First-principles data

| Formula | Symmetry | System | Theory | Remark | Result |
|---|---|---|---|---|---|
| BiNiSe(001) slab | P2<sub>1</sub>3 | 9.2 Å thick film | HISS | - | average DOS within approximately ±0.2 eV of the Fermi level 0.316 states/eV per atom |
| Mo<sub>2</sub>WNb(100) slab | Immm | 11.1 Å thick film | MS-B86bl | - | average DOS within approximately ±0.2 eV of the Fermi level 0.858 states/eV per atom |
| Zn<sub>3</sub>Hg<sub>3</sub>SeTe<sub>5</sub> | Pm | Au substitutional on Hg (Au<sub>Hg</sub>) (site 3 of 3), 1 of 6 replaced | N12 | doubtful: it includes the strain energy of another functional's geometry | substitution energy 0.65 eV |
| scandium bromide | - | Se substitutional on Br (Se<sub>Br</sub>) in a sheet, 16.7% Se substitution | r²SCAN+D3(BJ)-ATM | - | theoretical largest eigenvalue gap in the neighborhood of the Fermi level 1.853 eV; theoretical gap between the highest occupied and lowest unoccupied levels 0.926 eV |
| SnPd<sub>6</sub>La<sub>2</sub>(10-11) slab | P-3m1 | 3.9 Å thick film | r2SCAN meta-GGA | - | surface formation energy 1.14 J m⁻² |
| AlNiPt<sub>2</sub>Co<sub>2</sub>(110) slab | P4mm | 3.8 Å thick film | DFT (PBEsol) | - | average DOS within approximately ±0.2 eV of the Fermi level 1.331 states/eV per atom; largest local spin magnetic moment μ<sub>spin</sub> 2.025 Bohr magnetons |
| CoRuSr<sub>2</sub>Si<sub>2</sub> | P-4m2 | neutral vacancy on the Si sublattice (V<sub>Si</sub>), 24-atom supercell, elemental reference states | DFT (PBEsol) | - | formation enthalpy 3.48 eV |
| La2Ni3IrGe4 | P4mm | neutral Ir-on-Ni antisite (5-fold site), 30-atom cell | HSE12 | - | average DOS within approximately ±0.4 eV of the Fermi level 0.413 states/eV per atom |